DFT results

## ZnRu2Ce2 [Immm]
vdW-DF-cx results
density of states within about 0.2 eV of the Fermi level: 1.415 states/eV per atom

## Rh3Sn [I4/mmm]
vdW-DF3-opt2 results
density of states within about 0.2 eV of the Fermi level: 1.320 states/eV per atom
mean Fermi velocity: 2.045 10⁵ m/s

## AgCu [P-6m2], keeping the PdAg lattice
HSE06 results
density of states within about 0.2 eV of the Fermi level: 0.253 states/eV per atom
mean Fermi velocity: 14.17 10⁵ m/s

## PtMo2Ti3 [P4/mmm], P = 2 GPa
rev-vdW-DF2 results
density of states within about 0.2 eV of the Fermi level: 1.000 states/eV per atom

## AuTiZr [Imma]
HISS results
density of states within about 0.2 eV of the Fermi level: 0.919 states/eV per atom

## Al2Ru [Cmcm]
LDA results
density of states within about 0.2 eV of the Fermi level: 0.365 states/eV per atom
energy relative to the I4/mmm structure: 58.73 meV/atom

## CrTi2 [Cmcm]
HSE12 results
density of states within about 0.2 eV of the Fermi level: 0.742 states/eV per atom

## Al4AsSbBi2 [P2/m], P = 1 GPa
HSE06 results
density of states within about 0.2 eV of the Fermi level: 0.370 states/eV per atom